HSE06 + SOC predicts that electrons in PON [I212121] has a maximum power factor divided by relaxation time at room temperature with a Seebeck coefficient magnitude of at least 100 μV/K of 9.3 ×10¹⁰ W/(m K² s). r²SCAN predicts that monoclinic Ni2GaSe2S [Cc, no. 9] (remark: without LO-TO splitting) has a top zone-centre optical mode of 370 cm⁻¹. r²SCAN predicts that CaC2-type LaC2 has a phonon energy at which the cumulative resistivity at 77 K reaches 50% of its total of 12 meV. r2SCAN + SOC gives electron transport in cubic ordered Ba0.75Sr0.25O [Pm-3m, no. 221] a max. power factor/τ (T = 300 K) of 11 ×10¹⁰ W/(m K² s), a max. power factor/τ (T = 600 K) of 30 ×10¹⁰ W/(m K² s) and a max. power factor/τ (T = 900 K) of 54 ×10¹⁰ W/(m K² s). r2SCAN+rVV10 predicts that ThNI [P4/nmm] (remark: without LO-TO splitting) has a top zone-centre optical mode of 571 cm⁻¹. r2SCAN + SOC gives electron transport in tetragonal K2La2Ti3O10 [I4/mmm, no. 139] a Seebeck coefficient at room temperature and a carrier concentration of 1e+18 cm⁻³ of -470 μV/K, a Seebeck coefficient at room temperature and a carrier concentration of 1e+19 cm⁻³ of -272 μV/K, a Seebeck coefficient at room temperature and a carrier concentration of 1e+20 cm⁻³ of -85 μV/K and a Seebeck coefficient at room temperature and a carrier concentration of 1e+21 cm⁻³ of -32 μV/K. HSE06 + SOC gives monoclinic Cu2CdSnTe3Se [Cm, no. 8] a Seebeck coefficient α without doping (third most conductive axis, T = 300 K) of -461 μV/K, a Seebeck coefficient α without doping (third most conductive axis, T = 600 K) of -261 μV/K and a Seebeck coefficient α without doping (third most conductive axis, T = 900 K) of -179 μV/K. r²SCAN predicts that tetragonal Ba3Cu3Sc4O12 [I4/mcm, no. 140] has a barium phonon band centre of 92 cm⁻¹, a copper phonon band centre of 213 cm⁻¹, a scandium phonon band centre of 293 cm⁻¹ and an oxygen phonon band centre of 383 cm⁻¹. r2SCAN + SOC predicts that electrons in rock-salt SnS [Fm-3m] (remark: The undoped crystal's own electrons and holes change the coefficient by 10 μV/K or more up to 10¹⁹ per cm³ at 300 K, up to 10²⁰ at 600 K and up to 10²⁰ at 900 K, and the second set's often at heavier doping and lower temperature too. Those values hang on the gap, and on giving electrons and holes the same relaxation time. r2SCAN usually makes a gap too narrow. HSE06 gives these bands a gap of 0.15 eV) has a Seebeck coefficient at 600 K and a carrier concentration of 1e+18 cm⁻³ of -39 μV/K, a Seebeck coefficient at 600 K and a carrier concentration of 1e+19 cm⁻³ of -96 μV/K, a Seebeck coefficient at 600 K and a carrier concentration of 1e+20 cm⁻³ of -150 μV/K and a Seebeck coefficient at 600 K and a carrier concentration of 1e+21 cm⁻³ of -53 μV/K. r2SCAN+rVV10 predicts that Zr(HPO3)2 [P-3m1] has an energy above the convex hull of 0.0 meV per atom, an E_coh per atom of 5.50 eV atom⁻¹ and a D_calc of 3.08 g cm⁻³. r²SCAN predicts that CaGe4O9 [C2] (at 600 K) has an intragranular κ_lat along the a axis (grain size 100 nm) of 2.1 W/mK, a lattice thermal conductivity along the b axis within a single 100 nm grain of 1.6 W/mK and a lattice thermal conductivity κL of an individual 100 nm crystallite along the c axis of 3.7 W/mK. r²SCAN gives monoclinic Na2Cu2TeO6 [C2/m, no. 12] a single-axis rms displacement u_rms (Na, 298 K) of 0.105 Å, a single-axis rms displacement u_rms (Cu, 298 K) of 0.085 Å, a single-axis rms displacement u_rms (Te, 298 K) of 0.063 Å and a single-axis rms displacement u_rms (O, 298 K) of 0.083 Å.